compound & case & functional & remark & IR intensity per cell with the field normal to the surface [km/mol] \\
\hline
H-passivated Si(100)-2×1 surface made up of H–Si–Si–H dimers & band of the symmetric C-H stretch of CH3 bonded to Si (3 modes per cell) at the reacting site after the step Si-H* + SiMe3(NMe2) → Si-SiMe3* + HNMe2, 1.2 nm² cell & r2SCAN+rVV10 & not checked against measurements; this method's intensities are noisy on Si and Ge, and weak ones by twofold or more; the product may have lower forms & 8.1 \\